DFT results

We ran GGA-PBEsol on an interstitial Na atom in diamond-cubic Ge in Fd-3m (charge state +1) (remark: the host's gap nearly or wholly closes in this functional) and found that its stretching force constant between Na and Ge (the 4 nearest Ge) is 3.5 eV/Å² and its stretching force constant between Na and Ge (the 5th to 10th nearest Ge) is 1.5 eV/Å².